First-principles data

[r²SCAN] Sc8Ge3Te4S [R-3m, no. 166]: reflectivity (450 nm) = 38 %, reflectivity (550 nm) = 36 %, reflectivity (633 nm) = 43 %, reflectivity (650 nm) = 44 %
[r²SCAN] YSc2Mg9 [R-3m, no. 166]: magnetization M = 0.1 Bohr magnetons per atom
[r2SCAN+rVV10] Ba9La2S12 [C2/m, no. 12]: average Bader charge of Ba = 1.46 e, average Bader charge of La = 1.94 e, average Bader charge of S = -1.42 e
[r²SCAN] monoclinic Y2O3 [C2/m]: elastic stiffness C11 = 203 GPa, elastic stiffness C12 = 129 GPa, elastic stiffness C13 = 89.8 GPa, elastic stiffness C22 = 276 GPa, elastic stiffness C23 = 94.0 GPa, elastic stiffness C33 = 307 GPa
[r²SCAN] Au5Zn4 [Immm, no. 71]: Fermi-level DOS projected onto Au 5d orbitals (per eV per Au atom) = 0.063, Fermi-level DOS projected onto Zn 3d orbitals (per eV per Zn atom) = 0.005
[r2SCAN+rVV10] In3Te2Se2 [C2/m, no. 12] (remark: metallic, and in good metals electrons carry most of the heat): B/G = 1.88, longitudinal sound velocity = 3.48 km s⁻¹, transverse sound velocity = 1.94 km s⁻¹, Debye sound velocity v_D = 2.16 km s⁻¹, Debye temperature = 212 K, minimum lattice contribution to the thermal conductivity = 0.45 W/m·K
[r²SCAN] CuZn13 [C2/m, no. 12]: Fermi-level DOS projected onto Cu 3d orbitals (per eV per Cu atom) = 0.081, Fermi-level DOS projected onto Zn 3d orbitals (per eV per Zn atom) = 0.007
[r2SCAN+rVV10] BaSnTe2F [P4/nmm]: Re(ε) at 633 nm = 6.7, ε_2 at 633 nm = 12